First-principles data

We ran r²SCAN+U on Cu2FeSbO6 [#1] and found that its hole effective mass along a direction 19° from [011] is 2.2 mₑ, its hole effective mass along a direction 27° from [1−10] is 8.9 mₑ and its hole effective mass along a direction 15° from [11−1] is 17 mₑ.
When PuZnAsO [#166] is calculated with DFT (r2SCAN), the atomic volume is 18.4 Å³ per atom.
When Si64Se [#215] is calculated with hybrid DFT (HSE06), the theoretical bandgap energy is 0.00 eV.
When Sc4PdGa12 [Im-3m] is calculated with DFT (r2SCAN), the real dielectric function ε1(633 nm) is -4.0 and the imaginary relative permittivity (2nk) at 633 nm is 26.
We ran r²SCAN+rVV10 on the barium bismuth oxide Ba4Bi2O [#11] and found that its principal component of the electric field gradient at the oxygen site is -0.66 ×10²¹ V/m², its electric field gradient asymmetry η at the oxygen nucleus is 0.02, its O quadrupolar coupling constant CQ (absolute value) is 0.406 MHz and its maximum oxygen nuclear quadrupole resonance (NQR) frequency is 0.122 MHz.
We ran r²SCAN+rVV10 on K2Sn2S3 [I213] and found that its theoretical bandgap energy is 1.21 eV.
When HgTeI [#12] is calculated with r²SCAN+rVV10, the average Bader volume per Hg atom is 27.9 Å³, the average Bader volume per Te atom is 37.0 Å³ and the average Bader volume per I atom is 45.2 Å³.
We ran hybrid DFT (HSE06) on the lithium holmium erbium telluride Li3HoEr2Te6 [#12] (remark: 4f levels left out) and found that its theoretical smallest direct gap is 2.27 eV, its theoretical energy gap including spin-orbit interaction is 1.27 eV and its theoretical smallest direct gap including spin–orbit coupling (SOC) is 2.15 eV.